{"formula": "Bi2S2Te", "sg": "R-3m, no. 166", "xc": "rev-vdW-DF2", "magnetic moment [μB per atom]": 0.00}